Calculated properties

formula & system & theory & remark & result \\
\hline
vacant O site near the boundary between non-crystalline HfO₂ and non-crystalline InGaZn₄O₇ & mixed Ga/In/Zn coordination (1/1/2), 6.6 Å inside a-InGaZn₄O₇ from interface 2 & HSE06 & one site in one model; one charge is only metastable; the glass itself may hold the carrier; a lower structure may be missing; this method missed its lab check & transition level above valence band of amorphous InGaZn4O7 (+2/+1) 3.14 eV; transition level below conduction band of amorphous InGaZn4O7 (+2/+1) -0.67 eV; transition level above valence band of amorphous HfO2 (+2/+1) 3.18 eV; transition level below conduction band of amorphous HfO2 (+2/+1) 2.38 eV; transition level above valence band of amorphous InGaZn4O7 (+2/0) 2.56 eV; transition level below conduction band of amorphous InGaZn4O7 (+2/0) -0.08 eV \\
Zn_Al near the a-Al₂O₃/a-InGaZn₄O₇ interface & 0.4 Å deep in the a-InGaZn₄O₇ layer measured from interface 1, bonded to 5 O & HSE06 & one site in one model; the glass itself may hold the carrier; this method missed its lab check & transition level above valence band of amorphous InGaZn4O7 (0/-1) 0.70 eV; transition level below conduction band of amorphous InGaZn4O7 (0/-1) 1.78 eV; transition level above valence band of amorphous Al2O3 (0/-1) 0.54 eV; transition level below conduction band of amorphous Al2O3 (0/-1) 4.90 eV \\